First-principles data

ZnSnSSe (P2/m) was studied in r²SCAN-L, where its atomic volume equals 21.7 Å3/atom.